First-principles data

CCSD(T) with measured sublimation enthalpies predicts that the reaction MoOCl4(g) + 1/2 (CH3)3CNH2(g) → Mo(s) + 1/2 CH3CN(g) + CO(g) + 4 HCl(g) has a ΔH_r at 298 K of 1.50 eV.
ωB97M-V//ωB97X-D3(BJ) gives the gas-phase ion-pair formation e⁻ + ZnEt(NH2) → Zn(NH2)⁻ + C2H5⁺ + e⁻ (remark: not checked against measurements) a thermodynamic threshold (T = 0 K) of 9.78 eV.